- Pd3Cu2Ge in Cmmm: AM05 near-Fermi-level density of states (DOS, window half-width ≈ 0.2 eV) 0.263 states/eV per atom